When Cr3S4-type FeTi2S4 (C2/m) is calculated with r2SCAN meta-GGA, the ρ is 3.92 g/cm³, the ΔE vs. competing phases is 2 meV/atom, the cohesive energy (E_coh) is 5.02 eV per atom and the DOS(EF) is 0.39 per eV per atom. Measurements on it find a density of 3.95 g/cm³ (heideite). When SmZnSn2 (P4/nmm) is calculated with r2SCAN meta-GGA, the ρ is 7.83 g/cm³, the ΔE vs. competing phases is 25 meV/atom and the DOS(EF) is 0.40 per eV per atom. When KOsNBr4 (P4/nmm) is calculated with DFT (PBE), the ρ is 3.49 g/cm³, the ΔE vs. competing phases is 66 meV/atom and the cohesive energy (E_coh) is 3.40 eV per atom. We ran r2SCAN meta-GGA on ThSe3 (Pnma) and found that its ρ is 6.42 g/cm³ and its cohesive energy (E_coh) is 4.97 eV per atom. In experiments on ThSe3 (ZrSe3 type, P21/m), the density is 6.69 g/cm³ (directly measured, not X-ray). We ran HSEsol on Y2SnTe3 (P-4m2) and found that its ρ is 6.84 g/cm³. When Tl2AgFeF6 (Fm-3m) is calculated with r2SCAN+rVV10, the ρ is 7.20 g/cm³, the ΔE vs. competing phases is -12 meV/atom and the cohesive energy (E_coh) is 3.93 eV per atom. We ran r2SCAN+U on Li2Fe3SbO8 (Cc) and found that its ρ is 4.83 g/cm³ and its ΔE vs. competing phases is 48 meV/atom. When CrAsO3 (R-3) is calculated with r2SCAN+U, the ρ is 4.24 g/cm³. When Mn2TaAs2F3 (Amm2) is calculated with r2SCAN+rVV10, the ρ is 5.80 g/cm³, the ΔE vs. competing phases is 399 meV/atom, the cohesive energy (E_coh) is 4.49 eV per atom and the DOS(EF) is 0.10 per eV per atom. We ran r2SCAN+U on MgVF4 (Cmmm) and found that its ρ is 3.58 g/cm³ and its ΔE vs. competing phases is 5 meV/atom. We ran r2SCAN+rVV10 on Mo(OH)3 (P-6) and found that its ρ is 3.40 g/cm³, its ΔE vs. competing phases is 138 meV/atom and its cohesive energy (E_coh) is 4.32 eV per atom. When Ta (Fd-3m) is calculated with DFT (PBE), the ρ is 15.93 g/cm³, the ΔE vs. competing phases is 115 meV/atom, the cohesive energy (E_coh) is 8.02 eV per atom and the DOS(EF) is 1.10 per eV per atom. Experimentally, Ta (Im-3m) has a cohesive energy of 782 kJ/mol (atomisation enthalpy). Experimentally, Ta (bcc, Im-3m) has a density of 16.65 g/cm³. When NiO (Fm-3m) is calculated with r2SCAN+U, the ρ is 6.78 g/cm³ and the ΔE vs. competing phases is -98 meV/atom. As measured, it has a density of 6.898 g/cm³ (bunsenite, mineral, specific gravity). When Ba3Sr6Pd (I4/m) is calculated with r2SCAN meta-GGA, the ρ is 3.23 g/cm³ and the cohesive energy (E_coh) is 2.16 eV per atom. We ran r2SCAN+rVV10 on LiAgIn2Po4 (Pc) and found that its ρ is 6.79 g/cm³, its ΔE vs. competing phases is 29 meV/atom and its cohesive energy (E_coh) is 2.81 eV per atom. When SrNi3B2 (P6/mmm) is calculated with r2SCAN meta-GGA, the ρ is 6.83 g/cm³, the cohesive energy (E_coh) is 4.88 eV per atom and the DOS(EF) is 0.60 per eV per atom. We ran r2SCAN+rVV10 on Cs2Mn3O4 (Ibam) and found that its ρ is 5.29 g/cm³ and its cohesive energy (E_coh) is 4.38 eV per atom. We ran r2SCAN meta-GGA on IrSn (P213) and found that its ρ is 14.83 g/cm³, its cohesive energy (E_coh) is 5.26 eV per atom and its DOS(EF) is 0.16 per eV per atom. When ZrNiB4 (P-62m) is calculated with DFT (PBE), the ρ is 5.83 g/cm³, the ΔE vs. competing phases is 154 meV/atom, the cohesive energy (E_coh) is 6.43 eV per atom and the DOS(EF) is 0.57 per eV per atom. When PbHSBr (C2/m) is calculated with r2SCAN+rVV10, the ρ is 5.68 g/cm³, the ΔE vs. competing phases is 6 meV/atom and the cohesive energy (E_coh) is 3.12 eV per atom. When FeCoSi (Immm) is calculated with r2SCAN meta-GGA, the ρ is 7.41 g/cm³, the ΔE vs. competing phases is 37 meV/atom, the cohesive energy (E_coh) is 5.04 eV per atom and the DOS(EF) is 0.24 per eV per atom. We ran r2SCAN+rVV10 on Ba3H4Cl (P-31m) and found that its ρ is 4.02 g/cm³, its ΔE vs. competing phases is 26 meV/atom, its cohesive energy (E_coh) is 3.24 eV per atom and its DOS(EF) is 0.27 per eV per atom. We ran r2SCAN meta-GGA on La3Pt2Si6 (P-4m2) and found that its ρ is 7.28 g/cm³, its ΔE vs. competing phases is 92 meV/atom, its cohesive energy (E_coh) is 5.55 eV per atom and its DOS(EF) is 0.39 per eV per atom. When cubic Sr2CrSbO6 is calculated with r2SCAN+rVV10, the ρ is 6.08 g/cm³ and the cohesive energy (E_coh) is 5.39 eV per atom.